Formula, Space group, System, Theory, Tensile surface stress averaged over directions [N/m]
marcasite-type FeP₂, -, "(101) face, top layer P, then Fe", DFT-r2SCAN, 0.5
ScGa2, Imma, "(011) surface, ending in Ga over ScGa", DFT-r2SCAN, 0.9
triclinic C₁₀H₄O₄Pb, P1̄, "(001) face, top layer Pb (out of PbO), then O (out of HO), H (out of HO), O (out of PbO) and C", r2SCAN+rVV10, 0.2
monoclinic Ti₅MoC₆, C2/m, "(010) face, top layer Ti₂C₂, then TiMoC₂", DFT-r2SCAN, 0.1
orthorhombic Cr₂ZrTaO₈, Cmmm, "(010) face, top layer 2 O, then Cr₂ZrTaO₄", DFT-r2SCAN, 1.3
monoclinic BaBi₂F₈, C2/m, "(001) face, top layer a half-occupied layer of BaF₂, then F", DFT-r2SCAN, -0.1
orthorhombic Ba₂ZnAs₂, Ibam, "(010) face, top layer Ba, then As", r2SCAN+rVV10, 0.7
LiRhIn2, Fm-3m, "(100) surface, ending in half a plane of In over LiRh", DFT-r2SCAN, 1.0
orthorhombic BiTaO₄, Pnc2, "(010) face, top layer O, then O and BiTa", DFT-r2SCAN, 1.9
tetragonal NdMgSn, I4/mmm, "(110) face, top layer a half-occupied layer of Mg, then NdSn", DFT-r2SCAN, 0.6
orthorhombic BaPb, Cmcm, "(001) face, top layer a half-occupied layer of BaPb, then BaPb", DFT-r2SCAN, 0.5
Cu3Au-type MnZn₃, -, "(110) face, top layer a half-occupied layer of Zn, then MnZn", DFT-r2SCAN, 1.3
rhombohedral LaZnSbS, R3̄m, "(101̄1) face, top layer Sb, then Zn", r2SCAN+rVV10, 0.3
monoclinic La₂ZnRhO₆, P2₁/c, "(010) face, top layer a half-occupied layer of O, then a half-occupied layer of O, La, O, ZnRh, O, La, 2 O, 2 O and La", DFT-r2SCAN, -0.1
tetragonal Ta₃Ga₂, P4/mbm, "(110) face, top layer a half-occupied layer of Ta₂Ga₂, then Ga", DFT-r2SCAN, 3.0
hexagonal SrGaSn, P6₃/mmc, "(101̄4) face, top layer Ga, then Sn", DFT-r2SCAN, 0.9
tetragonal Y₄Ag₃Au, P4/mmm, "(104) face, top layer Y₄Ag₃Au, then Y₄Ag₃Au", DFT-r2SCAN, 1.0
orthorhombic PrPt, Cmcm, "(110) face, top layer Pt, then Pr", DFT-r2SCAN, 0.7
Ag2CuSbS4, I-42m, "(101) surface, ending in half a plane of Cu over S", DFT-r2SCAN, 0.0
BaPdSn, P21/c, "(100) surface, ending in Ba over Sn", DFT-r2SCAN, 0.6
tetragonal U₂O₂Te, I4/mmm, "(101) face, top layer a half-occupied layer of Te, then O", DFT-r2SCAN, 0.7
orthorhombic EuAuIn₄, Cmcm, "(001) face, top layer a half-occupied layer of EuAuIn, then In", DFT-r2SCAN, 0.5
rhombohedral RbYS₂, R3̄m, "(0001) face, top layer a half-occupied layer of Rb, then S", r2SCAN+rVV10, 0.0
rhombohedral Na₂Sn(OH)₆, R3̄, "(0001) face, top layer 3 H, then 3 O", r2SCAN+rVV10, 0.1
orthorhombic Ir₂Si, Pnma, "(101) face, top layer Ir, then Si", DFT-r2SCAN, 2.6
W3Si4, I4/mmm, "(110) surface, ending in W3Si4 over W3Si4", DFT-r2SCAN, 3.5
tetragonal Zr₂Ni₂In, P4/mbm, "(110) face, top layer a half-occupied layer of In, then Zr", DFT-r2SCAN, 1.4
fluorite-type PtSn₂, -, "(110) face, top layer a half-occupied layer of PtSn₂, then PtSn₂", DFT-r2SCAN, 1.6
Ti4CN3, Pm-3m, "(110) surface, ending in half a plane of Ti2N2 over Ti2CN", DFT-r2SCAN, 2.1
rhombohedral SrSn₃, R3̄m, "(0001) face, top layer Sr, then 3 Sn", DFT-r2SCAN, 0.0
triclinic La₄Cu₆MnS₁₀, P1̄, "(001) face, top layer a half-occupied layer of S, then Cu", DFT-r2SCAN, 0.0
hexagonal Mg₃Au, P6₃/mmc, "(0001) face, top layer Mg, then MgAu", DFT-r2SCAN, 1.4